DFT results

a dielectric-dependent hybrid + SOC gives β-Ga2O3/β-Al0.5In0.5GaO3 on β-Al0.5In0.5GaO3(010) (remark: this method failed a lab check: barrier for holes) a valence band discontinuity ΔEv (positive if higher in β-Ga2O3) of -0.131 eV.
a dielectric-dependent hybrid + SOC gives SrTiO3/LaGaO3 on LaGaO3(001) a valence band discontinuity ΔEv (positive if higher in SrTiO3) of 0.342 eV, a computed energy gap of SrTiO3 of 3.46 eV and a computed energy gap of LaGaO3 of 5.82 eV.
In experiments on the interface of AlN with GaN (wurtzite), the valence band offset is 0.6 eV (GaN's edge is the higher, film, GaN grown on AlN, c-plane sapphire substrate, XPS). HSE06 + SOC gives the GaN/AlN heterojunction, strained to GaN (0001) (remark: this method failed a lab check: barrier for holes) a valence band discontinuity ΔEv (positive if higher in GaN) of 0.494 eV.
HSE06 + SOC predicts that the Ga0.4375In0.5625As/In0.125Al0.8125Ga0.0625As0.6875Sb0.3125 heterojunction, strained to InP (001) has a valence band discontinuity ΔEv (positive if higher in Ga0.4375In0.5625As) of 0.0456 eV and a computed energy gap of Ga0.4375In0.5625As of 0.601 eV.
HSE06 + SOC gives the Mg0.0625Zn0.9375Se/Ga0.25Al0.75P heterojunction, strained to GaAs0.4375P0.5625 (110) a valence band discontinuity ΔEv (positive if higher in Mg0.0625Zn0.9375Se) of -0.0983 eV, a computed energy gap of Mg0.0625Zn0.9375Se of 2.37 eV and a computed energy gap of Ga0.25Al0.75P of 2.17 eV.
a dielectric-dependent hybrid + SOC gives the β-In0.25Al0.75GaO3/β-Ga0.5Al1.5O3 heterojunction, strained to β-Al1.25In0.25Ga0.5O3 (−201) (remark: this method failed a lab check: barrier for holes) a valence band discontinuity ΔEv (positive if higher in β-In0.25Al0.75GaO3) of 0.463 eV.
a dielectric-dependent hybrid + SOC predicts that KNbO3/PbSnO3 on PbSnO3(001) has a valence band discontinuity ΔEv (positive if higher in KNbO3) of -0.321 eV, a computed energy gap of KNbO3 of 2.75 eV and a computed energy gap of PbSnO3 of 3.00 eV.
HSE06 + SOC predicts that the GaP0.5As0.5/Ge heterojunction, strained to Ge (110) has a valence band discontinuity ΔEv (positive if higher in GaP0.5As0.5) of -0.745 eV, a computed energy gap of GaP0.5As0.5 of 1.64 eV and a computed energy gap of Ge of 0.716 eV.
a dielectric-dependent hybrid + SOC gives the PbGe0.75Hf0.25O3/NaSbO3 heterojunction, strained to Ba0.5Sr0.5TiO3 (001) a valence band discontinuity ΔEv (positive if higher in PbGe0.75Hf0.25O3) of 1.40 eV, a computed energy gap of PbGe0.75Hf0.25O3 of 3.01 eV and a computed energy gap of NaSbO3 of 2.95 eV.
a dielectric-dependent hybrid + SOC predicts that the PbTiO3/CaHfO3 heterojunction, strained to SrTiO3 (001) has a valence band discontinuity ΔEv (positive if higher in PbTiO3) of 1.43 eV, a computed energy gap of PbTiO3 of 2.41 eV and a computed energy gap of CaHfO3 of 6.71 eV.
HSE06 + SOC predicts that the Ge/In0.25Al0.3125Ga0.4375As heterojunction, strained to GaAs (110) has a valence band discontinuity ΔEv (positive if higher in Ge) of 0.633 eV, a computed energy gap of Ge of 0.711 eV and a computed energy gap of In0.25Al0.3125Ga0.4375As of 1.46 eV.
HSE06 + SOC gives In0.3125Al0.6875As0.875P0.125/In0.5Al0.5As0.375P0.625 on InP(001) a valence band discontinuity ΔEv (positive if higher in In0.3125Al0.6875As0.875P0.125) of 0.110 eV and a computed energy gap of In0.3125Al0.6875As0.875P0.125 of 1.76 eV.